DFT results

We ran r2SCAN on antiperovskite Ti3AlN and found that its exothermicity of the reaction with Mg(s) is 0.00 eV per Mg atom and its first-step magnesium uptake by weight of starting material is 0.0 %.

We ran r2SCAN on amorphous SiO2/HfO2 with an oxide layer of 50% Al and 50% Eu (remark: a learned potential made the glass) and found that its change in threshold voltage is -0.202 V, its extra thickness is 2.31 Å and its (E − E_crystalline oxide) per cation is 0.016 eV.

When Pnma SrHfO3(010) on Pnma SrZrO3(010) is calculated with r²SCAN+rVV10 with HSE06 band edges, the VBO (SrHfO3 relative to SrZrO3) is 0.0993 eV and the CBO (SrHfO3 relative to SrZrO3) is 0.538 eV.

When the MgO(100)/KSmS2(10-14) heterojunction is calculated with r²SCAN+rVV10 with HSE06 band edges (remark: 4f levels left out), the VBO (MgO relative to KSmS2) is -0.950 eV and the CBO (MgO relative to KSmS2) is 2.65 eV.

We ran HSE06 + SOC on an InAs/In0.25Al0.75As0.3125Sb0.6875 heterostructure, pseudomorphic on In0.75Al0.25As(001) and found that its CBO (In0.25Al0.75As0.3125Sb0.6875 relative to InAs) is 1.26 eV, its VBO (InAs relative to In0.25Al0.75As0.3125Sb0.6875) is -0.217 eV, its calculated band gap of InAs is 0.316 eV and its calculated band gap of In0.25Al0.75As0.3125Sb0.6875 is 1.36 eV.

We ran r²SCAN+rVV10 on NaBr(100) grown on RbGeI3(100) and found that its ideal work of separation (W_sep) is 0.196 J m-2, its shortest interatomic distance across the interface is 3.04 Å and its potential step due to the interface dipole is -0.446 eV.

When the CaS(100)/Ga2Se3(010) heterojunction is calculated with r²SCAN+rVV10 with HSE06 band edges, the VBO (CaS relative to Ga2Se3) is -1.10 eV and the CBO (CaS relative to Ga2Se3) is 0.243 eV.

We ran r²SCAN+rVV10 on F-43m ZnS(110) on Cmc21 Al4CO4(110) and found that its ideal work of separation (W_sep) is 0.751 J m-2, its shortest interatomic distance across the interface is 1.94 Å and its potential step due to the interface dipole is -0.151 eV.

When Ca on an a-SiO2 substrate is calculated with r²SCAN with HSE06 band edges (remark: a learned potential made the glass; doubtful), the ΦBp is 6.21 eV.

We ran r2SCAN on a V/ZnTe(110) stack and found that its interfacial energy γ is 0.966 J m-2.

When Pm-3m SrTiO3(110) on F-43m AlAs(110) is calculated with r²SCAN+rVV10, the ideal work of separation (W_sep) is 1.70 J m-2, the shortest interatomic distance across the interface is 1.81 Å and the potential step due to the interface dipole is -1.94 eV.

When Fm-3m SrCl2(111) on F-43m CdS(111)A is calculated with r²SCAN+rVV10 with HSE06 band edges, the VBO (SrCl2 relative to CdS) is -1.57 eV and the CBO (SrCl2 relative to CdS) is 2.97 eV.